{"compound": "LiYGe2O6", "space_group": "C2/c", "method": "r2SCAN shifted to the HSE06 gap", "threshold energy for direct absorption of 1 per micrometer [eV]": 5.75, "computed onset energy in excess of the band gap E_g [eV]": 0.16, "threshold energy for direct absorption of 10 per micrometer [eV]": 6.45, "direct contribution to the absorption coefficient at 589 nm [per μm]": 0.00, "η_max of an ideal 0.5 μm thick solar cell (direct transitions only) [%]": 0.0}